Simulation summary

Co2Au2O5 [C2/m, No. 12] | r2SCAN+U | net magnetic moment: 0.0 μB/atom
LaBiFe2O6 [Pmn2_1, No. 31] | r2SCAN | net magnetic moment: 0.0 μB/atom